Computed values

1. amorphous InGaZnO_x (In/Ga/Zn molar ratio 1/3/2), O atom (bonded to 1 In, 1 Ga and 2 Zn; 3.68 Å from the defect) at interstitial H (charge +1; as a hydroxyl; nearest metals Zn at 2.5 Å, In at 2.7 Å, Zn at 2.8 Å, Ga at 3.0 Å and Zn at 3.0 Å): HSE06 on r²SCAN geometries (remark: such values missed their lab check; a learned potential made the glass) ¹⁷O quadrupole coupling C_Q (eQV_zz/h) 2.50 MHz
2. amorphous InGaZnO4 quenched at 3 K/ps, O atom (bonded to 2 Ga and 1 Zn; 3.23 Å from the defect) at an O vacancy (charge +2; the missing O was bonded to 1 In, 1 Ga and 2 Zn; nearest metals Zn at 2.2 Å, In at 2.5 Å, Ga at 2.7 Å, Zn at 3.0 Å and In at 3.5 Å): LAK on r²SCAN geometries (remark: such values missed their lab check; a learned potential made the glass; includes a lasting rearrangement of the glass) ¹⁷O quadrupole coupling C_Q (eQV_zz/h) -4.42 MHz
3. amorphous In-Zn oxide (In:Zn = 1:2), O atom (bonded to 2 In and 2 Zn; 2.66 Å from the defect) at interstitial H (charge -1; as H on metal; nearest metals Zn at 1.6 Å, In at 2.3 Å, In at 2.5 Å, Zn at 2.8 Å and In at 3.1 Å): LAK on r²SCAN geometries (remark: such values missed their lab check; a learned potential made the glass; the structure isn't a minimum in HSE06; usually not the lowest form at this charge; includes a lasting rearrangement of the glass) ¹⁷O quadrupole coupling C_Q (eQV_zz/h) 5.54 MHz
4. amorphous In-Ga-O with In:Ga = 3:1, O atom (of a hydroxyl; neighbours In at 2.08 Å (which has 6 O), In at 2.17 Å (6 O), In at 2.18 Å (6 O); H at 1.058 Å; 1.06 Å from the defect) at interstitial H (charge -1; as a hydroxyl; nearest metals Ga at 2.5 Å, Ga at 2.5 Å, In at 2.5 Å, In at 2.6 Å and In at 2.7 Å): LAK on r²SCAN geometries (remark: such values missed their lab check; a learned potential made the glass; metals trap two of the electrons, and in HSE06 such forms are almost never as stable as charge +1; the sign means little, as η is near 1) ¹⁷O quadrupole coupling C_Q (eQV_zz/h) 1.40 MHz, asymmetry parameter of the nuclear quadrupole interaction 0.94